With PBE0-D3(BJ)//ωB97X-D3(BJ), we obtain for the gas-phase ion-pair formation e⁻ + Mo(NtBu)2(NH2) → Mo(NtBu)(NH2)⁻ + NtBu⁺ (rearranged) + e⁻ (remark: not checked against measurements) an Eth (thermochemical, 0 K) of 9.91 eV. With r2SCAN-D4//ωB97X-D3(BJ), we obtain for the gas-phase dissociative ionization e⁻ + Me2O → OCH3 + CH3⁺ + 2 e⁻ (parent molecule: dimethyl ether) an Eth (thermochemical, 0 K) of 13.29 eV. Calculations on the gas-phase electron-impact dissociative ionization e + NiCl(NH2) → NiCl⁺ + NH2 + 2e with ωB97M-V//ωB97X-D3(BJ) (remark: not checked against measurements) yield an Eth (thermochemical, 0 K) of 12.26 eV. With r2SCAN-D4//ωB97X-D3(BJ), we obtain for the gas-phase dissociative electron attachment e⁻ + MoO2(NEt2) → MoO(NEt2) + O⁻ (remark: not checked against measurements) an Eth (thermochemical, 0 K) of 5.31 eV. Calculations on the gas-phase electron-impact dissociative ionization e + AuCl(NH3) → AuCl⁺ + NH3 + 2e with r2SCAN-D4//ωB97X-D3(BJ) (remark: not checked against measurements) yield an Eth (thermochemical, 0 K) of 12.36 eV. Calculations on the gas-phase dissociative ionization e⁻ + c-C4H2F6 → C4H2F5⁺ (SMILES F[C]1CC(F)(F)C1(F)F) + F + 2 e⁻ (parent molecule: 1,1,2,2,3,3-hexafluorocyclobutane) with B2GP-PLYP-D3(BJ)//ωB97X-D3(BJ) (remark: this method's mean absolute error is over its lab check's limit) yield an Eth (thermochemical, 0 K) of 13.90 eV. With B2GP-PLYP-D3(BJ)//ωB97X-D3(BJ), we obtain for the ionizing electron–molecule collision e + Mo(NH3) → NH3 + Mo⁺ + 2e in the gas phase (remark: not checked against measurements; a ground state's spin is unsure) an Eth (thermochemical, 0 K) of 7.23 eV. With r2SCAN-D4//ωB97X-D3(BJ), we obtain for the gas-phase dissociative electron attachment e⁻ + ZnEt(SMe) → ZnEt + SMe⁻ (remark: not checked against measurements) an Eth (thermochemical, 0 K) of 1.53 eV. With ωB97M-V//ωB97X-D3(BJ), we obtain for the appearance of Br⁺ from gaseous SiBrI3 under electron impact (co-products: SiI3 + 2 e⁻) (remark: not checked against measurements) an Eth (thermochemical, 0 K) of 15.28 eV. With ωB97M-V//ωB97X-D3(BJ), we obtain for the gas-phase electron-impact dissociative ionization e + Pt(CO)2(OH2) → Pt(CO)2⁺ + H2O + 2e (remark: not checked against measurements) an Eth (thermochemical, 0 K) of 8.80 eV. With ωB97M-V//ωB97X-D3(BJ), we obtain for dissociative electron capture by NiS yielding Ni⁻ + S in the gas phase (remark: not checked against measurements) an Eth (thermochemical, 0 K) of 2.27 eV. Calculations on the gas-phase electron–GaCl(PH3) collision process yielding the Ga(PH3)⁺ fragment ion, a neutral Cl atom and 2 free electrons with ωB97M-V//ωB97X-D3(BJ) (remark: not checked against measurements) yield an Eth (thermochemical, 0 K) of 10.02 eV. Calculations on the gas-phase electron–MoCl4 collision process yielding the MoCl3⁺ fragment ion, a neutral Cl atom and 2 free electrons with CCSD(T)//ωB97X-D3(BJ) (remark: not checked against measurements) yield an Eth (thermochemical, 0 K) of 12.32 eV. With r2SCAN-D4//ωB97X-D3(BJ), we obtain for the electron-induced ion-pair dissociation of gaseous MoCl5(SH) into SH⁺ and MoCl5⁻ (remark: not checked against measurements) an Eth (thermochemical, 0 K) of 7.44 eV. With r2SCAN-D4//ωB97X-D3(BJ), we obtain for the gas-phase dissociative ionization e⁻ + TaCl(OEt) → TaCl + OEt⁺ (rearranged) + 2 e⁻ (remark: not checked against measurements; a ground state's spin is unsure) an Eth (thermochemical, 0 K) of 12.00 eV. Calculations on the gas-phase ion-pair formation e⁻ + GaCl2(StBu) → GaCl(StBu)⁺ + Cl⁻ + e⁻ with ωB97M-V//ωB97X-D3(BJ) (remark: not checked against measurements) yield an Eth (thermochemical, 0 K) of 7.62 eV.